Rb₃K₃CrBr₈ (C2/m, No. 12) | r2SCAN+U+rVV10 | nearest-neighbour bond length d(Cr–Br) 2.60 Å | nearest-neighbour bond length d(K–Br) 3.23 Å | nearest-neighbour bond length d(Rb–Br) 3.35 Å
LaAuCd₂ (Cmcm, No. 63) | r²SCAN | absorption cross section per unit volume of a small sphere in water from 400 to 700 nm 16 μm²/μm³ | absorption cross section per unit volume of a small sphere in water from 700 to 1350 nm 4.9 μm²/μm³
DyOsB₂ (Pnma, No. 62) | r²SCAN | absorptive part ε2 of the interband dielectric function averaged from 800 to 2500 nm 24
Zn₂GaV₃O₁₁ (P1̄, No. 2) | r²SCAN | Zn 3d electron count per atom (filled states) 9.9 | mean energy of the filled zinc 3d states measured from the valence band edge -4.06 eV | Ga 4s electron count per atom (filled states) 0.5 | mean energy of the filled gallium 4s states measured from the valence band edge -6.19 eV | Ga 4p electron count per atom (filled states) 0.7 | mean energy of the filled gallium 4p states measured from the valence band edge -4.20 eV
RhPt12In3 (P4/mmm) | r²SCAN | density of states at the Fermi level 0.81 per eV per atom
Sc₄NbGa₃ (I4/mcm, No. 140) | r²SCAN | formation energy per atom -0.59 eV/atom
Sc₂MnNi₉ (P4/mmm, No. 123) | r²SCAN | interband ε2 at 3 eV 19 | interband ε2 at 5 eV 8.9
PdPtAgAu (R3m) | r²SCAN | volume per atom 16.1 Å³/atom
Zr2FeH5 (P4/ncc) | r²SCAN | resistivity × MFP, worst axis 28.6 ×10⁻¹⁶ Ω m²
Sc4PdAu2Zn (R-3m) | r²SCAN | shear modulus of elasticity 41.9 GPa | Young's modulus 111 GPa | ν 0.33 | calculated density 8.23 g/cc | bulk modulus (K) 108 GPa | universal anisotropic index 0.41
ScMg₃Cu₈ (P3m1, No. 156) | r²SCAN | Sc-site Vzz -0.94 ×10²¹ V/m² | (Vxx − Vyy)/Vzz at the Sc site 0.00 | modulus of the scandium nuclear quadrupole coupling e²Qq/h 4.99 MHz | frequency of the uppermost Sc NQR line 1.07 MHz
NaLiRuF₆ (C2/c, No. 15) | r²SCAN | effective electron mass at 2° to the a* axis 24 m_e